First-principles data

## A15 V3Si (#223)
MACE-MPA-0 (machine-learned potential) results
E_form: -0.46 eV per atom
observed: formation enthalpy = -150.7 kJ/mol (cubic)